scheelite-type yttrium orthovanadate, temp. 600 K
functional: r2SCAN meta-GGA
frequency below which phonons contribute 50% of κL in 100 nm grains: 101 cm^-1
frequency below which phonons contribute 90% of κL in 100 nm grains: 325 cm^-1

cubic CrAsTe [P2₁3], temp. 600 K
functional: r2SCAN meta-GGA
frequency below which phonons contribute 50% of κL in 100 nm grains: 64 cm^-1
frequency below which phonons contribute 90% of κL in 100 nm grains: 103 cm^-1

tetragonal hafnium(IV) fluoride (HfF₄) [P4₂/m], temp. 300 K
functional: r2SCAN meta-GGA
frequency below which phonons contribute 50% of κL in 100 nm grains: 72 cm^-1
frequency below which phonons contribute 90% of κL in 100 nm grains: 155 cm^-1

monoclinic AgGeSiP₃ [Cm], temp. 300 K
functional: r2SCAN meta-GGA
frequency below which phonons contribute 50% of κL in 100 nm grains: 74 cm^-1
frequency below which phonons contribute 90% of κL in 100 nm grains: 186 cm^-1

trigonal Na₃ScBr₆ [P3̄1c], temp. 300 K
functional: r2SCAN+rVV10
frequency below which phonons contribute 50% of κL in 100 nm grains: 25 cm^-1
frequency below which phonons contribute 90% of κL in 100 nm grains: 122 cm^-1

CeHf7O16 [P-1], at 300 K
functional: r2SCAN meta-GGA
frequency below which phonons contribute 50% of κL in 100 nm grains: 72 cm^-1
frequency below which phonons contribute 90% of κL in 100 nm grains: 217 cm^-1

β-Y₂NCl₃ [C2/m], temp. 600 K
functional: r2SCAN meta-GGA
frequency below which phonons contribute 50% of κL in 100 nm grains: 63 cm^-1
frequency below which phonons contribute 90% of κL in 100 nm grains: 212 cm^-1

orthorhombic Mg₆Ge₂Si [Immm], temp. 300 K
functional: r2SCAN meta-GGA
frequency below which phonons contribute 50% of κL in 100 nm grains: 102 cm^-1
frequency below which phonons contribute 90% of κL in 100 nm grains: 224 cm^-1

half-Heusler TiCoAs, temp. 300 K
functional: r2SCAN meta-GGA
frequency below which phonons contribute 50% of κL in 100 nm grains: 151 cm^-1
frequency below which phonons contribute 90% of κL in 100 nm grains: 239 cm^-1

triclinic RbPt(SO₄)₂ [P1̄], temp. 600 K
functional: r2SCAN meta-GGA
frequency below which phonons contribute 50% of κL in 100 nm grains: 51 cm^-1
frequency below which phonons contribute 90% of κL in 100 nm grains: 538 cm^-1

rhombohedral Ba₃Pt₂O₉ [R3̄c], temp. 600 K
functional: r2SCAN meta-GGA
frequency below which phonons contribute 50% of κL in 100 nm grains: 53 cm^-1
frequency below which phonons contribute 90% of κL in 100 nm grains: 119 cm^-1

monoclinic KYbSiS₄ [P2₁], temp. 600 K
functional: r2SCAN meta-GGA
frequency below which phonons contribute 50% of κL in 100 nm grains: 33 cm^-1
frequency below which phonons contribute 90% of κL in 100 nm grains: 69 cm^-1

trigonal LiCaVF₆ [P312], temp. 300 K
functional: r2SCAN+U
frequency below which phonons contribute 50% of κL in 100 nm grains: 77 cm^-1
frequency below which phonons contribute 90% of κL in 100 nm grains: 215 cm^-1

monoclinic ZrPN₃ [C2/c], temp. 600 K
functional: r2SCAN meta-GGA
frequency below which phonons contribute 50% of κL in 100 nm grains: 122 cm^-1
frequency below which phonons contribute 90% of κL in 100 nm grains: 583 cm^-1

Fe2BP3O12 [P63/m], at 600 K
functional: r2SCAN+U
frequency below which phonons contribute 50% of κL in 100 nm grains: 69 cm^-1
frequency below which phonons contribute 90% of κL in 100 nm grains: 263 cm^-1

monoclinic vanadyl selenite (VO(SeO₃)) [P2₁/c], temp. 600 K
functional: r2SCAN+U
frequency below which phonons contribute 50% of κL in 100 nm grains: 83 cm^-1
frequency below which phonons contribute 90% of κL in 100 nm grains: 911 cm^-1